Calculations on an O atom (of a hydroxyl; neighbours Ga at 1.85 Å (which has 4 O), Zn at 2.00 Å (4 O), Zn at 2.32 Å (5 O); H at 1.002 Å; 1.0 Å from the defect) at interstitial H (charge +1; as a hydroxyl; nearest metals Zn at 2.2 Å, Ga at 2.5 Å, Zn at 2.5 Å, Zn at 2.9 Å and Ga at 3.0 Å) in amorphous gallium-zinc oxide (1:2 Ga:Zn) (broadening = 1 eV, energy calibrated to expt. ZnO peak) with r2SCAN with a full core hole (remark: not checked against measurements; a learned potential made the glass) yield a σ_peak of the O K-edge absorption (single peak) of 1.52 Mb.

Calculations on the removal of one surface atom as HfF4(g) on F-modified m-HfO₂(001) with 7.6 nm⁻² bridge-bonded F, after 2:1 F-for-O substitution of 5.7 O nm⁻² (simulation cell with a 1.05 nm² cross-section parallel to the surface) with r2SCAN+rVV10 (remark: not checked against measurements; an upper bound; the starting surface has a lower form) yield a lowest-energy removal cost among the sites examined, any ligands taken off the surface of 3.83 eV.

With r2SCAN on HSE06 geometries, we obtain for Cu on Zn's site next to S on O's site in wurtzite ZnO (P63mc) (charge +2, spin 1/2, about C1 symmetry, nucleus: O with 1 S at 1.65 Å and 2 Zn at 2.06 to 2.07 Å, 2.7 Å from the atom with the most spin) an oxygen-17 quadrupole coupling constant (QCC) of -11.7 MHz and a ∫(ρ↑ − ρ↓) dV over the atom's Voronoi cell of 0.030 electrons.

With r2SCAN+rVV10//rev-vdW-DF2, we obtain for the reaction Al(iPr-amd)(C2H5)* → Al(iPr-amd)* + C2H5* on Al/Cu-terminated η2-CuAl(001) (axes b < c < a) (iPr-amd: N,N'-diisopropylacetamidinate) (remark: this method puts whole depositions too far uphill) a ΔE_rxn (species adsorbed separately) of 0.79 eV.

Calculations on the band of the C-N stretch of N bonded to C and Mo (mixed with the rock of CH3 bonded to C; skeletal bend at C bonded to three C and N; the lower in wavenumber of 2 such; one mode per cell) at the reacting site after the step O-H* + Mo(NtBu)2(NMe2)2 → O-Mo(NtBu)2(NMe2)* + HNMe2 on alpha-cristobalite SiO₂ (101) surface carrying 4.9 × 10¹⁴ single silanols/cm² (cell covering 1.6 square nanometres) with r2SCAN+rVV10 (remark: not checked against measurements; the product may have lower forms) yield an IIR per cell (E ⊥ surface) of 0.5 km/mol.

Calculations on the band of the In-O stretch of OH bonded to Ga and In (mixed with the Ga-O stretch of OH bonded to Ga and In; one mode per cell) at the reacting site before the step O-H* + O-AlMe2* → (O)2AlMe* + CH4 (earlier: AlMe3 monomer binds at O-H and loses Me as CH4) on amorphous InGaZnO4 with 6.9 OH per nm² (1.2 nm² cell) with DFT (PBEsol) (remark: not checked against measurements; one small patch, and a learned potential made the glass; less sure, as it couples to atoms that were held; rough, from few k-points) yield an integrated IR absorption intensity per cell, summed over both in-plane polarisations of 190 km/mol.

With transition-state theory with Eckart tunneling on PBE0-D3(BJ)//ωB97X-D3(BJ), we obtain for the gas-phase conversion of MoI₄ to MoClI₃ via protonolysis by HCl with release of HI (remark: the same calculation in ωB97M-V missed its lab check on rates; part of the path wasn't followed, so the barrier may be higher) a log₁₀ of the second-order rate constant (cm³ molecule⁻¹ s⁻¹) in the infinite-pressure limit at 100 °C of -18.3, a log₁₀ of the second-order rate constant (cm³ molecule⁻¹ s⁻¹) in the infinite-pressure limit at 200 °C of -17.1, a log₁₀ of the second-order rate constant (cm³ molecule⁻¹ s⁻¹) in the infinite-pressure limit at 300 °C of -16.3 and a log₁₀ of the second-order rate constant (cm³ molecule⁻¹ s⁻¹) in the infinite-pressure limit at 400 °C of -15.7.

Calculations on an ordered monolayer of the thiol C11H24S (R-SH → RS* + H*, R = undecyl, H* on a surface anion) on clean rutile SnO₂ (110) surface (4.66 molecules/nm², 2 per cell) with r2SCAN+rVV10 on rev-vdW-DF2 geometries (remark: this kind of calculation missed its lab check; sensitive to the slab's thickness; such changes were mostly too negative; may be far off, as the layer closes the slab's gap) yield a vacuum level shift ΔE_vac on coating, excluding band bending of -2.35 eV.

With RPBE//rev-vdW-DF2, we obtain for CCHCH2CHCCHC adsorbed on Pt(111) (remark: the same calculation in rev-vdW-DF2 missed its lab check) a formation energy ΔEf with respect to gaseous CH₄ and H₂ of 9.65 eV.

With rev-vdW-DF2//r2SCAN+rVV10, we obtain for the reaction O-H* + (O)2AlMe* → (O)3Al* + CH4 (later ligand exchange; following O-H* + AlMe3 → O-AlMe2* + CH4 and then O-H* + O-AlMe2* → (O)2AlMe* + CH4; the grafted Al is bonded to two O and one OH of the surface) on hydroxylated α-Al2O3(0001), with 15.3 bridging OH per nm² (1.37 nm² cell) (remark: not checked against measurements) an energy change of reaction, final state = separated products of 0.10 eV, a reaction energy to infinitely separated products (best site among those sampled) of -0.04 eV, a ΔE_rxn (adsorbed products, before desorption) of -0.07 eV and an energy needed to release the adsorbed product into the gas phase of 0.17 eV.

Calculations on Ge on Al's site next to Hf on Al's site in wurtzite AlN (P63mc) (charge -1, spin 1/2, about Cs symmetry, nucleus: N with 3 Al at 1.88 to 1.90 Å and 1 Ge at 2.00 Å, 4.11 Å from the atom with the most spin, mean of 2 alike) with PBEsol on HSE06 geometries yield an isotropic part of the nitrogen-14 hyperfine tensor of 16.2 MHz, a dipolar hyperfine coupling T of ¹⁴N (A∥ = A_iso + 2T) of 1.42 MHz, a ¹⁴N NQCC of 1.38 MHz and a ∫(ρ↑ − ρ↓) dV over the atom's Voronoi cell of 0.032 electrons.

Calculations on Si on Hf's site next to Ti on Hf's site in HfSiO4 (I41/amd) (charge 0) with r2SCAN meta-GGA (remark: such values missed their lab check) yield an O 1s XPS binding energy shift from the pristine host (initial-state approximation, one atom 1.1 Å away from the defect center) of 0.28 eV, an O 1s XPS binding energy shift from the pristine host (initial-state approximation, one atom 1.6 Å away from the defect center) of -0.23 eV, an O 1s XPS binding energy shift from the pristine host (initial-state approximation, one atom 2.4 Å away from the defect center) of 0.74 eV, an O 1s XPS binding energy shift from the pristine host (initial-state approximation, one atom 2.6 Å away from the defect center) of 0.06 eV, an O 1s XPS binding energy shift from the pristine host (initial-state approximation, one atom 2.7 Å away from the defect center) of -0.71 eV and an initial-state EB(defective) − EB(pristine) for O 1s, averaged over 2 atoms 2.8 Å from the defect center of 0.05 eV.